Crystal & Symmetry & Case & Functional & Remark & Result & experimental value \\
\hline
Mg3BeSTe3 & R3m & - & r2SCAN meta-GGA & - & density 3.704 g/cm³; mean distance to the nearest neighbour 2.429 Å; lattice constant a 8.637 Å; lattice constant c 10.34 Å; mean distance from the Be site to its 4 nearest neighbours 2.422 Å & - \\
Cu2Sn & Fm-3m & - & DFT (PBEsol) & without LO-TO splitting & highest zone-center phonon 198 cm⁻¹ & - \\
VPd & Pmma & uniaxial strain ε = +0.75% along [100] & HSE12 & without LO-TO splitting & highest zone-center phonon 224 cm⁻¹ & - \\
KTlGeCl$_{5}$Br & Imm2 & - & rev-vdW-DF2 & - & shear modulus (Hill average) 10.00 GPa; Young's modulus (Hill average) 25.53 GPa; Poisson's ratio (Hill average) 0.276; longitudinal speed of sound in a polycrystal 2.862 km/s; transverse speed of sound in a polycrystal 1.592 km/s & - \\
Ba$_{2}$Ca$_{2}$Ag$_{4}$As$_{3}$P & Cm & - & DFT (PBEsol) & - & bulk modulus 58 GPa & - \\
Ba$_{2}$Au$_{3}$Ga & Pmm2 & - & optB86b-vdW & doubtful: it includes the strain energy of another functional's geometry & formation energy -0.71 eV per atom & - \\
γ-SrRh$_{2}$As$_{2}$ & - & - & DFT-LDA & - & density of states within about 0.2 eV of the Fermi level 0.647 states/eV per atom & - \\
zirconium monosulfide (ZrS) & P4/nmm & - & DFT (PBEsol) & - & lattice constant a 3.579 Å; lattice constant c 5.397 Å; density 5.922 g/cm³; mean distance to the nearest neighbour 2.591 Å & a = 3.55, c = 6.31 Å (tetragonal) \\
BiInSb$_{2}$S$_{6}$ & Cm & under 2 GPa & HSE06+D3(BJ) & - & calculated smallest direct gap 1.373 eV & - \\
TiMoRu$_{6}$ & P4/mmm & - & BLYP & doubtful: it includes the strain energy of another functional's geometry & formation energy -0.05 eV per atom & - \\
K2TaBiO6 & Fm-3m & - & r2SCAN meta-GGA & doubtful & calculated smallest direct gap 1.063 eV & - \\
LiBeN & P2$_{1}$/c & - & r2SCAN meta-GGA & - & mean lattice thermal conductivity at 300 K 17.00 W/(m K); mean lattice thermal conductivity at 300 K with a single isotope of each element 17.41 W/(m K) & - \\
Nb$_{2}$P$_{3}$ & P$\bar{6}$m2 & - & MACE-MPA-0 (machine-learned potential) & - & shear modulus (Hill average) 78.92 GPa; Young's modulus (Hill average) 203.1 GPa; elastic constant C11 223.3 GPa; elastic constant C12 73.62 GPa; elastic constant C13 124.0 GPa; elastic constant C33 446.7 GPa & - \\
ZrSSe & P2$_{1}$/m & -0.75% (100) biaxial strain & rVV10 & - & volume 24.5 Å³ per atom & - \\
In$_{3}$AlAs$_{3}$Sb & Pmm2 & under 0.5 GPa & HSE06 hybrid DFT & without LO-TO splitting & highest zone-center phonon 343 cm⁻¹ & - \\
Ti$_{4}$Bi$_{2}$Sb$_{5}$As & Amm2 & +2.4% (010) biaxial strain & DFT (PBEsol) & - & lowest optical phonon at the zone centre (negative if imaginary) 62.40 cm⁻¹ & - \\
SrSn2N2 & R-3m & - & DFT-LDA & doubtful: it relaxed to a cell whose proportions differ from the given one's by over 8% & formation energy -0.63 eV per atom & - \\
γ'-molybdenum monocarbide & P6$_{3}$/mmc & using the MoN cell parameters & DFT (PBEsol) & - & density of states within about 0.2 eV of the Fermi level 0.326 states/eV per atom & - \\
Ge$_{3}$S$_{4}$Te$_{2}$ & P$\bar{3}$m1 & - & r2SCAN+rVV10 & - & formation energy -0.15 eV per atom & - \\
CrGa2O4 & P-3m1 & - & r2SCAN+rVV10 & without LO-TO splitting & highest zone-center phonon 602 cm⁻¹ & - \\
GeSi$_{4}$C$_{5}$ & I$\bar{4}$m2 & - & mBJ & doubtful & electron effective mass 0.32 electron masses & - \\
Ca$_{2}$Li$_{3}$Ga & Cm & using the Ca$_{2}$Au$_{3}$Ga cell parameters & optB88-vdW & - & density of states within about 0.2 eV of the Fermi level 0.659 states/eV per atom & - \\
Zr2W2C3 & Imm2 & - & r2SCAN meta-GGA & - & volume 12.9 Å³ per atom & - \\
Pb2GeSn & R-3m & - & TM & - & volume 34.7 Å³ per atom & - \\
YSi$_{2}$TaO$_{8}$ & I$\bar{4}$m2 & - & r2SCAN meta-GGA & - & lowest optical phonon at the zone centre (negative if imaginary) 122.4 cm⁻¹; mean lattice thermal conductivity at 300 K 13.57 W/(m K); lattice thermal conductivity across the c axis at 300 K 12.80 W/(m K); lattice thermal conductivity along the c axis at 300 K 15.09 W/(m K); mean lattice thermal conductivity at 300 K with a single isotope of each element 13.59 W/(m K) & - \\
NaLi$_{2}$BiBr$_{6}$ & R$\bar{3}$ & - & DFT (PBEsol) & - & volume 28.8 Å³ per atom & - \\
PbSnS$_{3}$ & C2/m & - & AM05 & - & calculated band gap 0.43 eV & PbSnS3 (orthorhombic, Pnma): band gap = 1.05 eV \\
FeCu$_{2}$Ga$_{4}$ & I4/mmm & - & r2SCAN+rVV10 & doubtful: a missing or small moment may come from starting with too little spin, or none & volume 13.7 Å³ per atom & - \\
laitakarite (Bi$_{4}$Se$_{3}$) & R$\bar{3}$m & +3% (0001) biaxial strain & rVV10 & - & lowest optical phonon at the zone centre (negative if imaginary) 24.09 cm⁻¹ & - \\
TaV$_{2}$Mn & Immm & - & HISS & - & density of states within about 0.2 eV of the Fermi level 0.405 states/eV per atom; mean Fermi velocity 5.713 10⁵ m/s & - \\
ZrTi3Ge2 & I4mm & - & HSE06 hybrid DFT & without LO-TO splitting & highest zone-center phonon 342 cm⁻¹ & - \\
Rh$_{4}$Bi$_{4}$Se$_{3}$S & R3 & - & PET-OMat-S+D3(BJ) (machine-learned potential) & - & transverse speed of sound in a polycrystal 2.321 km/s; elastic Debye temperature 281.9 K & - \\